First-principles data

CrZrSe₄ (P2/m) by r2SCAN+rVV10 → logarithmic volume derivative of the magnetic moment 0.30, modulus of hydrostatic compression 37.3 GPa
La₂FeGa₁₀ (I4/mmm) by r²SCAN → logarithmic volume derivative of the magnetic moment 0.89, modulus of hydrostatic compression 77.3 GPa